First-principles data

## amorphous SiO2 with 4.1 OH per nm², reaction C2F3O2* + H2 → CF3COOH + H* at a full inhibitor layer of CF3COOH (bound by CF3COOH + OH* → C2O2F3* + H2O; 3.4 per nm²), 1.45 nm² cell
ωB97M-V//r²SCAN+rVV10 results
remark: r2SCAN+rVV10 missed its lab check on layers' densities and losses; one patch of a glass that a learned potential made; the slab has a lower form
activation barrier (from the adsorbed state): 2.10 eV
transition-state energy (relative to the separated reactants): 1.98 eV
reaction energy (from the separated reactants to the adsorbed products): 0.55 eV
reaction energy (from the separated reactants to the separated products): 1.04 eV
desorption energy of the gaseous product: 0.49 eV